DFT results

We ran HSE06 on F on O's site next to interstitial H in alpha-quartz SiO2 in P3221 (charge -1, spin 1/2, about C1 symmetry, nucleus: Si with 3 O at 1.64 to 1.66 Å, 1 H at 1.82 Å and 1 Si at 2.58 Å, with the most spin) (remark: this charge is never the stable one; the isotropic part lacks core polarization) and found that its weakest principal silicon-29 hyperfine coupling is -737 MHz, its intermediate-magnitude principal value of the ²⁹Si hyperfine tensor is -745 MHz and its largest-magnitude principal value of the ²⁹Si hyperfine tensor is -854 MHz.
When the gas-phase reaction WI₆⁻ → WI₅⁻ + I is calculated with ωB97M-V//ωB97X-D3(BJ) (remark: not checked against measurements; far from the other functionals), the energy of dissociation at 0 K is 0.90 eV.
When one Pd atom on free-standing pristine monolayer 1T-PtS2 is calculated with r2SCAN+rVV10 (remark: not checked against measurements), the ΔE‡ for passage through the sheet, relative to the landing site is 3.52 eV.
When a freestanding anatase (I41/amd) TiO₂ (101) slab with 5 cation layers (bare) is calculated with r2SCAN on r2SCAN+rVV10 geometries (remark: not checked against measurements), the surface energy γ (mean of both faces) is 0.68 J m⁻² and the absolute vacuum-level difference between the two surfaces is 0.01 eV.
When the reaction CHOH* → CH* + OH* on Ir(111) is calculated with rev-vdW-DF2, the length of the breaking C-O bond in the transition state is 2.06 Å, the transition-state imaginary-mode wavenumber with immobile slab atoms, sign dropped is 341 cm⁻¹, the transition-state net Bader charge of the adsorbate is -0.47 e and the change in forward activation energy on including zero-point energy is -0.08 eV.
When a C atom (in a molecule with no bond to the surface; bonded to H, N and C; one of 2 alike) of intact adsorbed pyrrole on non-crystalline Al₂O₃ carrying 7.2 OH per nm² of surface (coverage 0.90 per nm²) is calculated with r2SCAN+rVV10 (remark: one small patch, and a learned potential made the glass; the surface is metastable, as it has a lower form; a bond of the surface opens), the bond distance R(C–H) is 1.08 Å, the bond distance R(C–N) is 1.37 Å, the d(C–C) is 1.38 Å and the height h above the top non-H atom of the adsorbate-free slab is 0.4 Å.
When the point defect Sn(Ge) in zinc-blende Si₀.₅Ge₀.₅ (an ordered alloy, in its lowest form at each charge) is calculated with HSE06 (remark: the same atoms are lower as another defect; not checked against measurements), the principal value of the isotropic elastic dipole tensor, P, for q = 0 (positive = expansive) is 5.6 eV.
When randomly placed Si atoms on Ta sites in tantalum nitride in Fm3̄m, #225 (12.0 per 100 lattice sites, or 24% of the Ta sites) is calculated with r2SCAN on PBEsol geometries (remark: the perfect host distorts too; many defects may have changed form on relaxing), the DOS at EF is 0.24 states/(eV atom).
When slip by 1/2[1-10] on (111) in indium arsenide in F4̄3m, #216 (in the shuffle set, with 2×10²⁰ free electrons per cm³) is calculated with LDA on r2SCAN geometries (remark: not checked against measurements), the unstable stacking fault energy γ_usf with in-plane relaxation also allowed is 652 mJ/m².
We ran LAK on CuBaSb in P6₃/mmc, #194 (r2SCAN structure) (remark: without dispersion, so weakly bound layers or chains may lie too far apart; its Fermi surface is small, so slight doping could change this greatly; it has a gap, or nearly one, in some functional, so may be no metal) and found that its ballistic conductance per unit area across the (0001) plane is 0.0106 ×10¹⁵ S/m², its ballistic conductance per unit area across the (101̄0) plane is 0.0177 ×10¹⁵ S/m², its ballistic conductance per unit area across the (112̄0) plane is 0.0177 ×10¹⁵ S/m² and its ballistic conductance per unit area across the (101̄1) plane is 0.0170 ×10¹⁵ S/m².
We ran rev-vdW-DF2 on r2SCAN+rVV10 geometries on the reaction Hf-N + H2O → Hf-OH + H-N of one molecule with one Hf-N bond in vitreous Hf₂Si₂O₅N₂ (at one 2.01 Å bond picked for a low transition state, with the attacked Hf bonded to 3 O and 2 N, and the leaving N to 4 Hf at angles of 96°, 103° and 151° to the bond) (remark: not checked against measurements; a learned potential made the glass; other bonds change too; the search is unsure in glasses with a metal) and found that its pre-reactive complex energy relative to the separated reactants (free molecule and empty glass) is -0.68 eV.
When an O atom (bonded to 2 In and 1 Ga at 1.83 to 2.13 Å) in InGaZnO₄ (amorphous, quench rate = 270 K/ps) (defect-free, quenched sample 1) is calculated with HSE06 on r2SCAN geometries (remark: such values missed their lab check; a learned potential made the glass; the sign means little, as η is near 1), the electric quadrupole coupling constant C_Q of the O-17 nucleus is 4.84 MHz.
When substitutional S on the N site at the 180° domain wall lying in the (101̄0) plane of wurtzite AlN (the zigzag inversion boundary IDB*, charge +1, one defect per 93 Å² of wall) is calculated with r2SCAN on r2SCAN+rVV10 geometries (remark: not checked against measurements; a deeper place may be missing; uncorrected for its images' field, which can attract the wall), the binding energy of the defect to the domain wall, positive for attraction is 0.078 eV.
We ran RPBE//r2SCAN+rVV10 on the reaction CF3C2H4SH → C3H4F3S* + H* (by C-H scission) on clean W(110) (1.13 nm² cell) (remark: not checked against measurements) and found that its ΔEr for forming the adsorbed products from the non-interacting reactants, with the surface annealed is -0.63 eV.
We ran harmonic transition-state theory on optB88-vdW//rev-vdW-DF2 on the reaction Si(CH3)3(OC(CH3)(CHC(CH3)(O)))* → acac* + Si(CH3)3* on Mo(110) (acac: acetylacetonate) (remark: the same calculation in rev-vdW-DF2 missed its lab check on barriers; it probably has a faster way to split) and found that its log10(k1/s⁻¹), forward step, T = 200 °C is 4.6, its log10(k1/s⁻¹), forward step, T = 300 °C is 5.8, its log10(k1/s⁻¹), forward step, T = 400 °C is 6.7, its log10 of the backward rate constant in site⁻¹ s⁻¹ at 300 °C and unit coverages is 1.5 and its log10 of the reactive sticking probability at 300 °C is 0.0.
We ran LAK on r2SCAN geometries on an In atom (bonded to 6 O at 2.07 to 2.47 Å) in amorphous In2O3 (defect-free, quenched sample 4) (remark: such values missed their lab check, which had only other elements; a learned potential made the glass) and found that its indium-115 quadrupolar coupling C_Q is -294 MHz.
When HF₂⁻-induced splitting of Y(OH)₂(H₂O)-OY(OH)₂(H₂O) (Y₂O₃ model cluster) at its Y–O bond under aqueous conditions (3 further explicit waters, etchant at 1 mol/L, a path on which the metal first binds the new group) is calculated with PBE0-D3(BJ)/SMD//B3LYP-D4 (remark: this method missed its lab check; includes the metal's uptake of water; the metal may hold too few waters; forms with a further bridge, which can be much lower, were left out), the G_rel of the product complex (25 °C, reference: infinitely separated reactants) is -86.4 kJ/mol.
We ran r2SCAN with HSE06 band edges on the point defect Pb(Zr) in ordered Hf₀.₅Zr₀.₅O₂ in Cmmm, #65 (remark: such peaks were too low in GaN) and found that its photoluminescence peak energy for radiative recombination of a valence-band hole with the defect in charge state -2 is 1.81 eV.
When the formation of 2 SiCl₃* from adsorbed Si₂Cl₆ on the Si-terminated (011) facet of IrSi (axis lengths c > a > b) is calculated with harmonic transition-state theory on optB88-vdW//rev-vdW-DF2 (remark: the same calculation in rev-vdW-DF2 missed its lab check on barriers; only an estimate, as no saddle converged), the log10(k1/s⁻¹), forward step, T = 200 °C is 3.8, the log10(k1/s⁻¹), forward step, T = 300 °C is 5.3, the log10(k1/s⁻¹), forward step, T = 400 °C is 6.4, the log10 of the backward rate constant in site⁻¹ s⁻¹ at 300 °C and unit coverages is -14.5 and the log10 of the reactive sticking probability at 300 °C is -5.7.
We ran B3LYP-D4/C-PCM on intermediate 1 in the scission of the In-Sb bond of InSb (cluster model In(OH)₂(H₂O)-SbH₂) by HCl in an aqueous medium (3 further explicit waters, etchant at 1 mol/L, its parts already together, a path on which the metal first binds the new group; at this point: with the bond whole and a new group other than water on the metal) and found that its r(In–Sb_leaving) is 2.780 Å, its d(In–Cl) of the new bond is 2.471 Å and its angle between the newly formed bond and the leaving-group bond is 123 °.
We ran r2SCAN+rVV10 on initially clean amorphous HfO₂ after adsorption of 7.5 HBr/nm² (1.20 nm² cell) (remark: a rebuilt layer, which a real surface needn't reach; one patch of a glass that a learned potential made) and found that its mean Bader charge on the unmodified surface, lifted Hf bonded to 5 added Br is 2.67 e, its mean Bader charge after the modification, lifted surface Hf bonded to 5 Br of the added atoms is 2.37 e, its average pre-modification Hf–O bond distance over the unbroken backbonds of lifted surface Hf coordinated to 5 added Br is 2.026 Å and its ⟨d(Hf–O)⟩ after modification (unbroken back bonds, lifted surface Hf bound to 5 added Br) is 2.090 Å.
We ran PBE0-D3(BJ) on the gas-phase reaction Rh(allyl)3 → Rh(allyl)2 + allyl (remark: not checked against measurements) and found that its BDE at 298 K is 195.9 kJ/mol and its entropy change of the reaction at 298 K and 1 bar is 192 J/(mol K).
We ran DD-r2SCAN on the F(O)-Va(O) associate in hafnon (hafnium silicate) (in its lowest form at each charge) (remark: not checked against measurements) and found that its relaxation volume at charge -1, Fermi level at the top of the valence band is -0.4 Å³, its relaxation volume for q = -1, EF at the CBM is -4.3 Å³, its strain derivative of the defect formation energy, dE_f/dε, for biaxial tension in the (001) plane, q = -1, EF at the VBM is -49 meV/%, its strain derivative of the defect formation energy for uniaxial stress along [100] (tensile strain positive), charge state -1, EF at the VBM, minimum over defect orientations is -50 meV/% and its max. dE_f/dε over orientations (uniaxial stress ∥ [100], tensile ε > 0, q = -1, EF = E_VBM) is 4 meV/%.
We ran harmonic transition-state theory on rev-vdW-DF2 on the reaction Ru(cymene)(chd)* → Ru(chd)* + cymene* on Ru(0001) precovered with 0.6 cymene per nm² (1.59 nm² cell, chd: 1,3-cyclohexadiene, cymene: p-cymene) (remark: this method missed its lab check on clean surfaces' barriers; the barrier may be too high, as the path starts above the reactants' lowest state; may be too fast, as any rise to the separated fragments isn't counted) and found that its log10(k1/s⁻¹), forward step, T = 200 °C is 3.4, its log10(k1/s⁻¹), forward step, T = 300 °C is 5.1 and its log10(k1/s⁻¹), forward step, T = 400 °C is 6.3.
We ran rev-vdW-DF2 on molybdenum dibromide dioxide in Cc, #9 (remark: not checked against measurements; has imaginary modes) and found that its formation free energy at 200 °C, harmonic approximation, from elemental solid Mo plus O₂ and Br₂ gases at 1 and 1 bar respectively is -1.152 eV per atom, its formation free energy at 300 °C, harmonic approximation, from elemental solid Mo plus O₂ and Br₂ gases at 1 and 1 bar respectively is -1.086 eV per atom and its formation free energy at 400 °C, harmonic approximation, from elemental solid Mo plus O₂ and Br₂ gases at 1 and 1 bar respectively is -1.022 eV per atom.
When the gas-phase reaction MoOCl3 + H2 → Mo(O)HCl2 + HCl is calculated with PBE0-D3(BJ) (remark: not checked against measurements), the reaction enthalpy change, ΔH_rxn (298 K) is 79.7 kJ/mol and the entropy change of the reaction at 298 K and 1 bar is 24 J/(mol K).
We ran r2SCAN+rVV10 on wurtzite GaN doped with 25% Sc on the cation sites ((0001) film at -1% biaxial strain, one quasi-random Ga36Sc12N48 cell) (remark: the same calculation in HSE06 missed its lab check) and found that its computed band gap Eg (counting any defect levels) is 2.97 eV.
When surface-bound atomic oxygen on copper (110) (1.8 O atoms/nm², most stable site) is calculated with rev-vdW-DF2 (remark: this method missed its lab check on pure metals), the adsorption energy of O relative to H₂O(g) − H₂(g) (negative = exothermic) is 0.65 eV.
We ran r²SCAN on Ga-doped m-ZrO₂ (P21/c), 6.25 cat% Ga, with 1.56% compensating O vacancies (clamped to the polar phase's (001) plane at 0% biaxial strain, in its own lowest orientation, one quasi-random Zr30Ga2O63 cell) (remark: not checked against measurements) and found that its one third of the trace of the static dielectric tensor at fixed strain is 19.9, its static relative permittivity perpendicular to the film plane, strain held fixed, long axis along the normal and twofold axis lying in the plane is 17.0, its average ion-clamped dielectric constant ε∞ is 4.81, its minimum principal value of the static relative permittivity tensor at fixed strain is 16.6, its median principal value of the static relative permittivity tensor, constant strain is 21.2 and its highest principal component of the static clamped-strain permittivity is 22.0.
When C on Si's site next to interstitial F in diamond cubic Si in Fd-3m (charge -1, Cs but nearly C2v symmetry, local vibrational mode: the 2nd highest of 3) is calculated with HSE06 at r2SCAN's lattice, the ω_harm (64-site cell, 1 k-point) is 651 cm⁻¹.
When the reaction AlH(acac)* → AlH* + acac* on Ni(111) (acac: acetylacetonate) is calculated with harmonic transition-state theory on optB88-vdW//rev-vdW-DF2 (remark: the same calculation in rev-vdW-DF2 missed its lab check on barriers; only an estimate, as no saddle converged; further bonds break past the saddle), the log10(k1/s⁻¹), forward step, T = 200 °C is -11.5, the log10(k1/s⁻¹), forward step, T = 300 °C is -7.4, the log10(k1/s⁻¹), forward step, T = 400 °C is -4.5 and the log10 of the backward rate constant in site⁻¹ s⁻¹ at 300 °C and unit coverages is 6.8.
We ran optB88-vdW//r2SCAN+rVV10 on the reaction Mo(PhEt)* + H2 → Mo(H2)* + PhEt (with further changes of bonds, with the co-reactant's H-H bond parted) on amorphous Si3N4 with 4.3 NH2 and 4.3 NH per nm², carrying the product of Mo(PhEt)2 → Mo(PhEt)* + PhEt (1.16 nm² cell) (remark: not checked against measurements; a lower path may exist; its edge-sharing tetrahedra may be unusually reactive; one patch of a glass that a learned potential made; other bonds change too; the precursor's own reaction is doubtful; the saddle covers only part of the step; the slab has a lower form) and found that its surface reaction barrier starting from the adsorbed state is 1.56 eV and its transition-state energy referenced to the reactants at infinite separation is 1.40 eV.